Simulation summary

When Se-site-doped 2H-MoSe2 (P63/mmc) with an atomic ratio P/(Se + P) of 1.56% (5.0×10²⁰ cm⁻³) (bulk layered structure, periodically repeated neutral impurities, r2SCAN+rVV10 lattice of the pure host, spin-orbit coupling not included) is calculated with r2SCAN on r2SCAN+rVV10 geometries (remark: not checked against measurements), the no. of itinerant holes per dopant atom is 1. When Hf-site Co in monoclinic hafnium oxide (charge -1, spin 2, about C1 symmetry, nucleus: Hf with 7 O at 2.04 to 2.26 Å, 3.81 Å from the atom with the most spin) is calculated with DFT-HSE06, the N↑ − N↓ in the atom's Voronoi cell is 0.008 electrons, the s-orbital spin population in the atom's PAW sphere is 0.001 electrons, the spin-up minus spin-down p occupation in the atom's PAW sphere is 0.001 electrons and the d-orbital spin population in the atom's PAW sphere is 0.007 electrons. We ran scalar-relativistic r2SCAN on a single gas-phase pair of neutral Al and Pb atoms (most stable electronic state found) and found that its HOMO level at 1.2 Å separation is -5.63 eV, its HOMO level at 1.3 Å separation is -5.47 eV, its HOMO level at 1.4 Å separation is -5.32 eV, its HOMO level at 1.5 Å separation is -5.18 eV, its HOMO level at 1.6 Å separation is -5.03 eV and its HOMO level at 1.8 Å separation is -4.75 eV. When the etch step (*N)2(*NH)SnF + H2O(g) → (*N)2SnF(OH)···*NH2 (H2O adding across the Sn-N back bond (to *NH); Sn in place of the reacting Si atom) on β-Si3N4(0001) (NH2: 6.0 nm⁻², NH: 6.0 nm⁻²) (1.50 nm² surface cell) is calculated with r2SCAN+rVV10, the Sn-O distance at the transition state (a bond that the reaction forms) is 2.20 Å, the N-H distance at the transition state (a bond that the reaction forms) is 1.39 Å, the oxygen–hydrogen separation in the transition state for the bond that breaks is 1.14 Å and the lower bound on the wavenumber of the unstable (imaginary) mode at the TS is 820 cm^-1. When As on S's site in 2H-WS2 (P63/mmc) (with the pure elements as reservoirs) is calculated with rev-vdW-DF2 with HSE06 band edges (remark: not checked against measurements), the E_form (EF at midgap) is 1.40 eV and the defect charge state q (EF at midgap) is -1 e. We ran HSE06 on r2SCAN geometries on an O atom (bonded to 1 In, 1 Ga and 1 Zn; 2.79 Å from the defect) at an O vacancy holding two H (charge +2; as one H on metal and a hydroxyl; the missing O was bonded to 2 In, 1 Ga and 1 Zn; nearest metals Ga at 1.9 Å, In at 2.2 Å, In at 2.6 Å, Zn at 2.6 Å and Zn at 3.5 Å) in amorphous InGaZnO4 of low density (4.75 g/cm³) (remark: such values missed their lab check; a learned potential made the glass) and found that its ¹⁷O QCC (C_Q) is 5.76 MHz. We ran RPBE + transition-state theory with r2SCAN vibrations on the Pd-site vacancy at the Pd-terminated surface of the Fe2P-type Pd2Si(10-11) slab (unreconstructed surface, lowest-energy termination) (remark: the same calculation in r2SCAN missed its lab check on pure metals' adatoms; the vibrations may not be converged with the k-points; a lower path may exist; the crystal distorts easily, so it may depend on the cell; may be far off, as the crystal is nearly unstable; the path runs obliquely to this direction) and found that its log10 of the [010]-direction defect diffusion coefficient in cm²/s at 300 °C is -14.0, its log10(δD_s / cm³ s⁻¹) at 100 °C along [010], stoichiometric crystal is -34.7, its log10(δD_s / cm³ s⁻¹) at 300 °C along [010], stoichiometric crystal is -25.9 and its log10(δD_s / cm³ s⁻¹) at 400 °C along [010], stoichiometric crystal is -23.5. When decomposition of adsorbed Ti(NH3)Cl3 to adsorbed TiCl3 and adsorbed NH3 on N/Ti-terminated TiN(100) is calculated with rev-vdW-DF2, the Ti-N separation at the saddle point for the dissociating bond is 3.86 Å, the ν‡ (magnitude of the imaginary frequency, fixed slab) is 170 cm^-1, the transition-state net Bader charge of the adsorbate is -0.47 e and the zero-point vibrational energy correction to the forward reaction barrier is -0.06 eV. We ran ωB97M-V//ωB97X-D3(BJ) on gaseous CH3CHNNNHCH(CH3)2 (remark: not checked against measurements) and found that its adiabatic ionization energy is 6.20 eV. When the gas-phase dissociative ionization e⁻ + Si(NCO)2 → Si(NCO)⁺ + NCO + 2 e⁻ is calculated with PBE0-D3(BJ)//ωB97X-D3(BJ) (remark: not checked against measurements), the thermodynamic threshold energy at 0 K is 11.72 eV. When gaseous Hf(NMe2)(OEt) (name: (dimethylamido)(ethoxo)hafnium) is calculated with binary-encounter-Bethe (BEB) theory on Hartree-Fock orbitals with an ωB97M-V threshold (remark: not checked against measurements; Hartree-Fock's electronic state may differ from DFT's), the total EI cross section (8 eV) is 1.07 Å², the total EI cross section (10 eV) is 2.20 Å², the total EI cross section (12 eV) is 3.29 Å², the total EI cross section (15 eV) is 5.15 Å², the total EI cross section (20 eV) is 8.99 Å² and the total EI cross section (30 eV) is 14.5 Å². When a single gas-phase pair of neutral Pd and Au atoms (lowest state found, head-on (180° c.m. scattering), c.m. energies) is calculated with scalar-relativistic CCSD(T) (remark: not checked against measurements), the distance of closest approach r0 at E = 1 eV is 2.012 Å, the distance of closest approach r0 at E = 3 eV is 1.909 Å, the distance of closest approach r0 at E = 10 eV is 1.726 Å, the distance of closest approach r0 at E = 30 eV is 1.507 Å and the distance of closest approach r0 at E = 100 eV is 1.236 Å. When a single gas-phase pair of neutral Ti and Br atoms (lowest state found, head-on (180° c.m. scattering), c.m. energies) is calculated with scalar-relativistic MP2 (remark: not checked against measurements), the distance of closest approach r0 at E = 1 eV is 1.761 Å, the distance of closest approach r0 at E = 3 eV is 1.693 Å, the distance of closest approach r0 at E = 10 eV is 1.536 Å, the distance of closest approach r0 at E = 30 eV is 1.321 Å, the distance of closest approach r0 at E = 100 eV is 1.041 Å and the distance of closest approach r0 at E = 300 eV is 0.794 Å. We ran rev-vdW-DF2 on the H-transfer step from adsorbed CH3C(O)NCH2 to the Cu(111) surface, CH3C(O)NCH2* → CH3C(O)NCH* + H* (remark: not checked against measurements) and found that its reaction energy with each species adsorbed separately is 0.77 eV. When the reaction cyclo[C(CH3)(SiH2)CHCHCHCH]* → cyclo[C(CH3)(SiH)CHCHCHCH]* + H* on Si-terminated PtSi(011) (axes b < a < c) is calculated with optB88-vdW//rev-vdW-DF2 (remark: not checked against measurements), the reaction energy with each species adsorbed separately is -0.10 eV. We ran harmonic transition-state theory on r2SCAN+rVV10//rev-vdW-DF2 on the reaction NbCl5* + SiH3* → NbCl4* + SiH3Cl* on Si-terminated NbSi2(10-12) (remark: the same calculation in rev-vdW-DF2 missed its lab check on barriers; only an estimate, as no saddle converged; further bonds break past the saddle) and found that its log10 of the site-normalized forward rate constant in s⁻¹ at unit coverages, 200 °C is -3.1, its log10 of the site-normalized forward rate constant in s⁻¹ at unit coverages, 300 °C is -0.2, its log10 of the site-normalized forward rate constant in s⁻¹ at unit coverages, 400 °C is 1.9 and its 300 °C reverse rate constant per site at unit coverages, log10(k/s⁻¹) is -1.3.